DFT results

At the r²SCAN ΔSCF on r²SCAN+rVV10 geometries level, a C atom (in C2H3Cl2HfO2; bonded to 2 O and C) of the adsorbed product of the step O-HfCl3* + AcOH → O-HfCl2(OAc)* + HCl (earlier: HfCl4 binds at O-H and loses Cl as HCl) on α-cristobalite SiO$_2$(101) surface with 4.9 single silanol groups per nm² (adsorption density 0.61 nm⁻²) (remark: its lab check passed, but had no case like this; the product may have lower forms; less sure, as electrons probably drifted into a level that the hole pulls down) shows a C 1s core-level binding energy (CLBE, from the surface's pre-adsorption vacuum level, aligned to one measured peak) of 294.99 eV.
According to HSE06 ΔSCF on r²SCAN+rVV10 geometries, a C atom (bonded to 3 H and O) of intact adsorbed SiMe3(OMe) on clean (-111)-oriented monoclinic HfO$_2$ surface (adsorption density 0.76 nm⁻²) (remark: its lab check passed, but had no case like this) has a C 1s core-level binding energy (CLBE, from the surface's pre-adsorption vacuum level, aligned to one measured peak) of 292.05 eV.
According to PBEsol ΔSCF on r²SCAN+rVV10 geometries, a C atom (bonded to 2 H and O, and to O of the surface) of intact adsorbed HCHO on bare α-Al2O3(0001) (coverage 0.73 per nm²) has a C 1s core-level binding energy (CLBE, from the surface's pre-adsorption vacuum level, aligned to one measured peak) of 292.22 eV.